* diamond-cubic Ge (Fd-3m), interstitial H, at the measured lattice, charge 0, spin 1/2, about D3d symmetry, nucleus: Ge with 4 Ge at 2.43 to 2.45 Å, 5.92 Å from the atom with the most spin, mean of 6 alike: DD-PBE0 on HSE06 geometries (remark: this charge is never the stable one; probably depends on the cell's size) integrated spin magnetization in the atom's Voronoi volume 0.009 electrons
* amorphous In-Zn oxide (In:Zn = 2:1), O atom (neighbours Zn at 1.88 Å (which has 5 O), Zn at 1.90 Å (4 O), In at 2.05 Å (5 O)), defect-free, quenched sample 8, 1 eV broadening, energy scale calibrated to ZnO's measured peak: r2SCAN with half a core hole (remark: such values missed their lab check; a learned potential made the glass) position of the 5th of 5 absorption peaks at the O K edge 546.0 eV